Calculated properties

NbW₂Mo₄ (100) (I4mm, tetragonal), 4.7 Å slab / GGA-PBEsol (remark: doubtful: the cell's symmetry or starting geometry may have kept it from a lower structure) / surface energy: 3.80 J/m²
Mg₄La₂PtCu (010) (Amm2, orthorhombic), 10.8 Å slab / PET-OMAD-S (machine-learned potential) / surface energy: 0.84 J/m²
Fe₂Pd₆Cu (100) (Fmmm, orthorhombic), 3.9 Å slab / r²SCAN / surface energy: 1.79 J/m²
Mn₃Fe₂Co₂ (10-11) (R-3m, rhombohedral), 10.5 Å slab / MEAM (force field) / surface energy: 1.86 J/m²